Simulation summary

Q: What does r²SCAN+U give for Bi2MnTiO6 (space group P1, triclinic)?
A: The ΔHf is -2.08 eV/atom.

Q: What does LAK give for Ti2FeNiSb2 (space group I-42d, tetragonal)?
A: The ΔHf is -0.40 eV/atom.

Task: estimate the DFT (r2SCAN) result for MgMnB4 (space group Cmmm).
Answer: ΔHf -0.29 eV/atom

Q: What does DFT (r2SCAN) give for Rh2Ir (space group Immm, orthorhombic)?
A: The ΔHf is -0.03 eV/atom.

Q: What does DFT (r2SCAN) give for W3O8 (space group Pbam, orthorhombic)?
A: The ΔHf is -2.27 eV/atom.
Experiment gives W3O8 (monoclinic) a formation enthalpy of -2274 kJ/mol (298 K).

Q: What does DFT (r2SCAN) give for IrPS (space group P2_13, cubic)?
A: The ΔHf is -0.87 eV/atom.

Q: What does DFT (PBEsol) give for CaIr4B4 (space group P4_2/n, tetragonal)?
A: The ΔHf is -0.49 eV/atom.

Task: estimate the DFT (r2SCAN) result for Tl2Hg3S4 (space group P-43m).
Answer: ΔHf 0.03 eV/atom